We ran DFT-HSE06 on 2H-YCuO$_2$ (space group P6$_3$/mmc, no. 194) and found that its calculated direct gap E$_g$^dir is 4.06 eV and its calculated E$_g$^SOC is 3.93 eV. Measurements on YCuO2 (phase not stated) find an optical gap of 3.5 eV. We ran r²SCAN+rVV10 on LaCrSb3 (space group Pbcm) and found that its atomic volume is 25.9 A^3/atom. When tetragonal ZrAl$_2$Ge (space group I4/mmm, no. 139) is calculated with DFT-PBEsol, the bulk modulus B$_0$ is 114 GPa. We ran DFT-HSE06 on rhombohedral iron iodine boracite (Fe$_3$B$_7$O$_{13}$I) (space group R3c, no. 161) and found that its calculated direct gap E$_g$^dir is 4.12 eV. We ran r²SCANh on monoclinic CdZn$_{11}$Mo$_{12}$O$_{48}$ (space group C2, no. 5) and found that its net magnetization is 0.00 μ_B/atom. When cubic Ni$_7$Si (space group Fm$\bar{3}$m, no. 225) is calculated with DFT-r2SCAN, the ρ$_{calc}$ is 8.68 g/cm³, the signed distance to the hull of all other phases (positive above) is 20 meV atom⁻¹, the atomisation energy per atom is 4.85 eV atom⁻¹ and the N(E$_F$) is 0.85 per eV per atom. We ran DFT-r2SCAN on HgTi3N2 (space group P63/mmc) and found that its bulk modulus B$_0$ is 183 GPa. We ran DFT-HSE06 on monoclinic Ca$_2$HoTaO$_6$ (space group P2$_1$/c, no. 14) (remark: 4f levels left out) and found that its calculated direct gap E$_g$^dir is 5.73 eV. We ran r²SCAN+U on monoclinic NdVO$_3$ (112) (space group P2$_1$/m, no. 11) and found that its ΔE_H* (anion site) is -0.01 eV. When orthorhombic ZrFe$_3$Ge$_2$ (space group Pnma, no. 62) is calculated with DFT-r2SCAN (remark: the magnetic order is undecided), the maximum local moment m$_{max}$ is 2.78 Bohr magnetons, the spontaneous magnetization is 0.00 T, the magnitude of the spin polarisation of the Fermi-level density of states is 0.00 % and the energy change from FM to the most stable non-FM ordering is -3 meV per magnetic atom. We ran DFT-r2SCAN on cubic ordered Mg$_{0.25}$Cd$_{0.75}$O (space group P$\bar{4}$3m, no. 215) and found that its atomic volume is 15.0 A^3/atom. We ran r²SCAN+rVV10 on trigonal Sr$_2$CaF$_6$ (space group P$\bar{3}$m1, no. 164) and found that its atomic volume is 15.1 A^3/atom. We ran r²SCAN+rVV10 on BaBS3 (space group P1) and found that its effective static dielectric constant seen by a point charge is 8.7. We ran DFT-r2SCAN on Tm5In3 (space group P63/mcm) and found that its E$_{form}$ is -0.50 eV atom⁻¹. When the H interstitial in orthorhombic MgSiAsP (space group I2$_1$2$_1$2$_1$, no. 24) is calculated with the study of a defect (r²SCAN, against HSE06's band edges), the E$_{form}$ (mid-gap Fermi level, growth conditions favoring the defect) is 1.36 eV. We ran DFT-r2SCAN on orthorhombic Ni$_4$SiB (space group Pnma, no. 62) and found that its net magnetization is 0.00 μ_B/atom.